Calculated properties

1. the aqueous conversion of C4H5O5⁻ (singlet, protonated at alcohol O and carboxyl O) to C4H5O5⁻ (singlet, closed by a hydrogen bond from an acidic OH to another of its oxygens, protonated at alcohol O and carboxyl O), ligand, in any protonation state: L-malate: LC-ωPBE-D3(BJ)/SMD//B3LYP-D4 with no outer waters (remark: not checked against measurements) standard Gibbs energy change at 25 °C -16.8 kJ/mol
2. clean TiN(100) surface, ordered monolayer of the phosphonic acid C7H9O3P (R-PO(OH)2 → RPO3H* + ½ H2, R = benzyl), 4.48 molecules per nm², 2 per cell: rev-vdW-DF2 (remark: this kind of calculation missed its lab check; such changes were mostly too negative) change in work function on coating 0.59 eV
3. reaction of HF with In(OH)<sub>2</sub>(H<sub>2</sub>O)–AsH<sub>2</sub> (model compound for InAs) that cleaves the In–As linkage in aqueous solution, 2 further explicit waters, etchant at 1 mol/L, a path on which the metal first binds the new group: LC-ωPBE-D3(BJ)/SMD//B3LYP-D4 (remark: this method missed its lab check; includes the metal's uptake of water; the metal may hold too few waters) Gibbs energy of the product complex relative to the separated reactants (25 °C) 15.6 kJ/mol
4. Ru(0001)/w-AlN(0001)/Ru(0001) junction in short circuit, 16 cation planes thick, hcp Ru strained to fit the film, abrupt single-domain model, planes counted from the interface that the polarization points away from: r2SCAN+rVV10 (remark: not checked against measurements) mean cation Bader charge in cation plane 13 2.40 e, mean cation Bader charge in cation plane 14 2.40 e, mean cation Bader charge in cation plane 15 2.40 e, mean cation Bader charge in cation plane 16 2.28 e
5. WO3 (P21/c), interstitial H: HSE (remark: a lower state may be missing; a less sure level; the host's gap is unsure) transition level below conduction band (+1/0) 0.21 eV
6. the aqueous cleavage of the Al-P bond of Al(OH)2(H2O)-PH2 (a cluster model of AlP) by HF, 3 further explicit waters, etchant at 1 mol/L, an alternative to the lowest path found, direct path with no adduct: DLPNO-CCSD(T)/CBS//B3LYP-D4 plus ωB97M-V/SMD solvation (remark: this method missed its lab check; the metal has fewer neighbors than in many solids, so may react far more easily than its film; the metal may hold too few waters; ωB97M-V's barriers on metals are below measured ones) Gibbs energy barrier at 25 °C (largest rise from the reactants or any minimum reached first) 41.0 kJ/mol
7. cation-codoped polar orthorhombic Hf<sub>0.5</sub>Zr<sub>0.5</sub>O<sub>2</sub> containing Al (6.25% of cation sites) and Ta (6.25% of cation sites), clamped to the polar phase's (001) plane at +2% biaxial strain, in its own lowest orientation, one quasi-random Hf14Zr14Al2Ta2O64 cell: DFT-LDA (remark: not checked against measurements) shortest edge of the pseudocubic cell 4.899 Å, middle edge of the pseudocubic cell 5.058 Å, longest edge of the pseudocubic cell 5.297 Å
8. GaAs, chlorine-for-arsenic substitution, net spin 0 μB at charge +2 and 1 μB at charge +1: r²SCAN (remark: one charge is never the lowest (negative U); one charge would lose its carrier to a band; this method missed its lab check) transition level above valence band (+2/+1) 1.00 eV, transition level below conduction band (+2/+1) -0.05 eV